Computed values

Formula, System, Method, Remark, C 1s binding-energy shift from the defect-free crystal in the initial-state approximation (average of 2 atoms 1.7 Å from the defect center) [eV], Si 2p binding-energy shift from the defect-free crystal in the initial-state approximation (average of 2 atoms 2.2 Å from the defect center) [eV], "C 1s initial-state CLS (binding-energy scale, perfect-crystal reference) of one atom at a distance of 2.5 Å from the defect centre [eV]", Si 2p binding-energy shift from the defect-free crystal in the initial-state approximation (average of 2 atoms 2.6 Å from the defect center) [eV], "C 1s initial-state CLS (binding-energy scale, perfect-crystal reference) of one atom at a distance of 2.7 Å from the defect centre [eV]", "C 1s initial-state CLS (binding-energy scale, perfect-crystal reference) of one atom at a distance of 2.8 Å from the defect centre [eV]"
4H-silicon carbide, "complex of F in an interstitial position and a substitutional As impurity at the Si site, 4H structure, charge state 0, at the silicon site coordinated by 4 carbon atoms at 1.88 to 1.89 Å", r²SCAN, such values missed their lab check, 0.69, 0.24, -0.36, 0.11, 0.88, -0.15